Simulation summary

At the DFT (r2SCAN) level, Ba₄Fe₂Po₂O₁₁ in #8 shows a volume of 16.8 Å³ per atom.
According to r²SCAN+D4, NH4Cl3 in R3m has a volume of 13.6 Å³ per atom.
At the DFT (r2SCAN) level, KCdP in #194 shows a volume of 27.8 Å³ per atom.
At the HSEsol level, Li₃InBr₆ in #12 shows a volume of 25.0 Å³ per atom.
At the DFT (r2SCAN) level, half-Heusler LuNiBi in #216 shows a volume of 21.4 Å³ per atom.
According to DFT-PBE, Rb₂LiFeO₄ in #5 has a volume of 16.6 Å³ per atom.
According to DFT (r2SCAN), Hg₇Te₃ in #36 (no spin) has a volume of 33.2 Å³ per atom.
At the DFT (r2SCAN) level, CaHg2 in P6/mmm shows a volume of 25.2 Å³ per atom.
At the DFT (r2SCAN) level, CaZnOS in #186 shows a volume of 17.2 Å³ per atom.
According to DFT-PBEsol, MgTa3C4 in Pm-3m has a volume of 10.9 Å³ per atom.
According to rev-vdW-DF2, NaGeCl3 in P63 has a volume of 26.6 Å³ per atom.
According to HSEsol, MgIn₂Te₄ in #82 has a volume of 34.6 Å³ per atom.
According to r²SCAN+rVV10, SrZr(BO3)2 in R-3 has a volume of 12.1 Å³ per atom.
According to r²SCAN+rVV10, Sr2(OH)3F in P21 has a volume of 11.6 Å³ per atom.
According to r²SCAN+rVV10, BaSbO₂(OH)₃ in #2 has a volume of 11.2 Å³ per atom.
At the DFT-PBEsol level, ZrTiAl in #194 shows a volume of 18.1 Å³ per atom.